First-principles data

r²SCAN+rVV10 run on In2TeS2 in Cc, (20-1) surface (remark: perhaps lowered by a distortion) finished: surface energy = 0.56 J m⁻²
r²SCAN+U run on Ni7MnTa16O48 in C2/m, (021) surface finished: surface energy = 1.69 J m⁻²
r²SCAN+rVV10, against HSE06's band edges run on CaGeF6 in #148, substitutional Na impurity at the Ca site finished: trap depth of the deepest defect level, relative to the nearest band edge = 3.04 eV, depth of the impurity acceptor level above the top of the valence band = 3.04 eV
RPBE run on Hf2ScSb in #63, (010)-oriented surface finished: E_ads(O) from RPBE = -1.53 eV